DFT results

formula & symmetry & functional & r2SCAN gap without the coupling [eV] \\
\hline
As2F12Sr & No. 122 & r²SCAN & 6.68 \\
AsSe2 & No. 4 & r²SCAN & 0.91 \\